Within PBEsol+D3, SrAsH (R3m, rhombohedral) (+1.5% biaxial strain in the (0001) plane) is found to have a hole mass (harmonic mean over directions) of 0.229 m_e, an energy relative to the unstrained cell of 1.929 meV/atom and a mean in-plane stress, positive in tension of 1.051 GPa.

GaCd2AgS4 (Pmn21, orthorhombic) (-3.6% uniaxial strain along [001], other dimensions held) was studied in PBEsol, where its hole mass (harmonic mean over directions) equals 0.391 m_e, its energy relative to the unstrained cell equals 10.85 meV/atom and its uniaxial stress, positive in tension equals -3.975 GPa.

C20H10N4O2 (P-1, triclinic) (at 2 GPa) was studied in r²SCAN+rVV10, where its hole mass (harmonic mean over directions) equals 2.546 m_e.

Cs4MgCdPb2 (C2/m) was studied in r2SCAN (remark: doubtful), where its hole mass (harmonic mean over directions) equals 0.853 m_e.

ScHfNO2 (I212121) (+1% biaxial strain in the (001) plane) was studied in mBJ, where its hole mass (harmonic mean over directions) equals 1.099 m_e.

Within r2SCAN, In2Se5 (Cc) is found to have a hole mass (harmonic mean over directions) of 1.428 m_e.

Within r2SCAN, GeO2 (C2/m, monoclinic) (-0.5% uniaxial strain along [001]) (remark: doubtful) is found to have a hole mass (harmonic mean over directions) of 3.691 m_e.

GaBr2 (C2/m, monoclinic) (at 1.5 GPa) was studied in LAK, where its hole mass (harmonic mean over directions) equals 0.896 m_e and its median energy of the optical transitions equals 7.487 eV.

Within r²SCAN+rVV10, C16H14IN3Se2 (P1, triclinic) is found to have a hole mass (harmonic mean over directions) of 3.921 m_e.

Within r²SCAN+rVV10, C6H10S2 (P21/c) (+0.75% biaxial strain in the (001) plane) is found to have a hole mass (harmonic mean over directions) of 1.521 m_e.

Within r2SCAN, V2MgS4 (Pnnm, orthorhombic) is found to have a hole mass (harmonic mean over directions) of 0.961 m_e.

Cd6Zn4SeSTe8 (P1, triclinic) (+1% biaxial strain in the (001) plane) was studied in r2SCAN, where its hole mass (harmonic mean over directions) equals 0.231 m_e, its energy relative to the unstrained cell equals 1.055 meV/atom and its mean in-plane stress, positive in tension equals 0.621 GPa.